With LDA (VWN), we obtain for TaWN2 (space group P3m1) a density of states within about 0.2 eV of the Fermi level of 0.625 states/eV per atom.
Calculations on TiMoCoAl5 (space group P4/mmm) (+1% uniaxial strain along [100]) with LDA yield a density of states within about 0.2 eV of the Fermi level of 0.725 states/eV per atom, an energy relative to the unstrained cell of 0.231 meV/atom and a uniaxial stress, positive in tension of 0.605 GPa.
Calculations on CSi3 (space group P3m1, No. 156) (under +5.4% shear between [0001] and [1-100]) with PBE yield a density of states within about 0.2 eV of the Fermi level of 0.247 states/eV per atom and a mean Fermi velocity of 5.632 10⁵ m/s.
Calculations on Li3Hg (space group Fm-3m, No. 225) ((110)-plane biaxial strain: +1.6%, cell clamped out of plane) with revPBE+D3(BJ) yield a density of states within about 0.2 eV of the Fermi level of 0.419 states/eV per atom and a mean Fermi velocity of 7.890 10⁵ m/s.
With rSCAN, we obtain for VZn3 (space group Pm-3m) a density of states within about 0.2 eV of the Fermi level of 0.487 states/eV per atom and a mean Fermi velocity of 3.720 10⁵ m/s.
Calculations on Fe7W (space group Im-3m, No. 229) (under +0.75% shear between [110] and [001]) with PBEsol yield a density of states within about 0.2 eV of the Fermi level of 0.599 states/eV per atom, a spin polarisation near the Fermi level of 6.59 %, a largest spin moment on one atom of 2.410 μB, an energy relative to the unstrained cell of 0.308 meV/atom and a shear stress of 1.103 GPa.
Calculations on Zr2Al (space group I4/mcm, No. 140) (-0.8% equibiaxial strain in (001)) with PBE yield a density of states within about 0.2 eV of the Fermi level of 1.070 states/eV per atom.
With PBE, we obtain for Ti2Nb4C3 (space group P-3m1, No. 164) (remark: doubtful) a density of states within about 0.2 eV of the Fermi level of 0.727 states/eV per atom.
With WC+SOC, we obtain for a nanosheet of TiSnSSe3 (uniaxial strain of +2% parallel to the shortest primitive vector) a density of states within about 0.2 eV of the Fermi level of 0.251 states/eV per atom.
Calculations on Li6CSe (space group P-6m2, No. 187) with PBEsol yield a density of states within about 0.2 eV of the Fermi level of 0.106 states/eV per atom.
With PBEsol, we obtain for Zr3Ti2N5 (space group C2/m, No. 12) a density of states within about 0.2 eV of the Fermi level of 0.382 states/eV per atom.
Calculations on Sr2RuNbO6 (space group P4/mmm, No. 123) (uniaxial strain ε = -2% along [001]) with PBEsol yield a density of states within about 0.2 eV of the Fermi level of 0.233 states/eV per atom, a spin polarisation near the Fermi level of 14.94 %, a largest spin moment on one atom of 0.373 μB, an energy relative to the unstrained cell of 4.697 meV/atom and a uniaxial stress, positive in tension of -6.829 GPa.